Computed values

Q: What does HSE06 give for CsO4OsRb(1 0 0) surface [I-4] (13.2 Å thin film)?
A: The IP is 4.89 eV.

Task: estimate the HSE06 result for HfS3SeSn(1 1 0) surface [Imm2] (5.2 Å thin film).
Answer: IP 6.46 eV

Q: What does HISS give for tetragonal lithium yttrium fluoride(0 0 1) surface (13.3 Å thin film)?
A: The IP is 11.24 eV.

Q: What does MS1 give for the (100) surface of CrBO4 [I-4] (4.6 Å film)?
A: The IP is 7.47 eV.